DFT results

With MACE-MPA-0 (machine-learned potential), we obtain for hexagonal BaGa5 (#191) a C44 of 0.69 GPa and a ν_VRH of 0.432.